Simulation summary

- Ge2Pd2U (space group #139): LDA (VWN) (remark: not the ground state) density of states N(E) averaged over approximately EF ± 0.2 eV 1.997 states/eV per atom, electron spin polarization in an energy window around EF 61.36 %, maximum spin magnetic moment on a single atom 1.892 μ_B; vs lab value: ordered moment = 2 μB (ThCr2Si2 type, for U)